Computed values

r²SCAN+rVV10 predicts that a free-standing (111) film of 5 cation layers cut from polar orthorhombic (Pca21) Hf0.5Zr0.5O2 (polar axis c, Hf and Zr in alternate planes, with 1 × (Cl⁻ added on the positive face and H⁺ added on the negative face) per 45 Å² cell) (remark: not checked against measurements; sensitive to the arrangement of H) has a vacuum level offset ΔE_vac (positive polar face minus negative polar face) of 1.43 eV and a change in ionization potential relative to the bare film (from the bulk VBM, averaged over both surfaces) of -0.16 eV.
LDA on r²SCAN+rVV10 geometries predicts that a substrate-free ZrO2 film with a thickness of 5 cation layers, cut parallel to the (111) plane of the polar Pca21 crystal (polar axis along c, 2 H2O adsorbed on each surface and 1 H⁺ transferred from the positive to the negative surface per 46 Å² cell) (remark: not checked against measurements; sensitive to the arrangement of H) has a vacuum level offset ΔE_vac (positive polar face minus negative polar face) of -0.46 eV.